r2SCAN meta-GGA run on SrPbSn2O6 in R3 finished: ε∞ (isotropic average) = 4.269, direction-averaged n(0) = 2.066, birefringence n∥ − n⊥ relative to the optic axis = -0.027
DFT (PBEsol) run on GaKBr3 in C2/m, No. 12 finished: ε∞ (isotropic average) = 3.156, direction-averaged n(0) = 1.777